Calculated properties

Si: the Si(001) surface with 2 As and 4 H added, structure c9eaf5; PBEsol; relative energy (starting structure = 0) -2.47 eV